(010) IrPdSi$_2$ surface in Pmc2$_1$, No. 26, 18.2 Å thick | optB88-vdW | electronic DOS in a window of about ±0.2 eV centered on the Fermi energy 0.225 states/eV per atom
(001) LaZrCu surface in Cmcm, No. 63, 7.4 Å thick | DFT-r2SCAN | electronic DOS in a window of about ±0.2 eV centered on the Fermi energy 1.369 states/eV per atom
(100) CaMnIrGe$_2$ surface in I$\bar{4}$m2, No. 119, 6.0 Å thick | DFT-PBEsol | electronic DOS in a window of about ±0.2 eV centered on the Fermi energy 0.477 states/eV per atom | spin polarization P close to the Fermi level -0.28 % | largest atomic spin magnetic moment 3.185 μ_B
(11$\bar{2}$0) RuRh$_2$Pd surface in R$\bar{3}$m, No. 166, 6.7 Å thick | DFT-HSE06 (remark: doubtful) | electronic DOS in a window of about ±0.2 eV centered on the Fermi energy 0.743 states/eV per atom
AuInSn in F-43m, (110) surface, 7.0 Å film | SCAN+rVV10 | electronic DOS in a window of about ±0.2 eV centered on the Fermi energy 0.588 states/eV per atom
(110) Sc$_4$FeGa$_3$ surface in P4/mmm, No. 123, 11.3 Å thick | DFT-r2SCAN | electronic DOS in a window of about ±0.2 eV centered on the Fermi energy 0.683 states/eV per atom
(001) WRu$_2$ surface in I4$_1$/amd, No. 141, 11.7 Å thick | r²SCAN+rVV10 | electronic DOS in a window of about ±0.2 eV centered on the Fermi energy 0.821 states/eV per atom
PdNiCu2 in R-3m, (11-20) surface, 7.8 Å film | HSEsol | electronic DOS in a window of about ±0.2 eV centered on the Fermi energy 0.229 states/eV per atom | spin polarization P close to the Fermi level 9.48 % | largest atomic spin magnetic moment 0.958 μ_B
(10$\bar{1}$0) In$_2$Sn$_7$ surface in P$\bar{3}$1m, No. 162, 19.7 Å thick | DFT (LDA) (remark: doubtful) | electronic DOS in a window of about ±0.2 eV centered on the Fermi energy 0.527 states/eV per atom
Nb$_2$VMo in F$\bar{4}$3m, No. 216 | HSEsol | electronic DOS in a window of about ±0.2 eV centered on the Fermi energy 0.978 states/eV per atom | average electron speed at the Fermi level 5.804 10⁵ m/s
Ag2Cu3Al2 in C2/m | DFT-r2SCAN | electronic DOS in a window of about ±0.2 eV centered on the Fermi energy 0.255 states/eV per atom
TiPdZn2 in F-43m, (110) surface, 4.3 Å film | rMS-RPBEl (remark: doubtful) | electronic DOS in a window of about ±0.2 eV centered on the Fermi energy 0.867 states/eV per atom
(110) La$_2$ScAg surface in P4mm, No. 99, 10.0 Å thick | r²SCAN+SOC | electronic DOS in a window of about ±0.2 eV centered on the Fermi energy 1.200 states/eV per atom
(110) Ca$_3$ZrPd$_4$ surface in P4/mmm, No. 123, 7.2 Å thick | HISS (remark: doubtful) | electronic DOS in a window of about ±0.2 eV centered on the Fermi energy 0.415 states/eV per atom
La$_5$P$_4$S in I4/mmm, No. 139 | DFT-HSE06 | electronic DOS in a window of about ±0.2 eV centered on the Fermi energy 0.180 states/eV per atom
ZrCoBC in P4/nmm, (100) surface, 8.4 Å film | DFT-PBEsol | electronic DOS in a window of about ±0.2 eV centered on the Fermi energy 0.526 states/eV per atom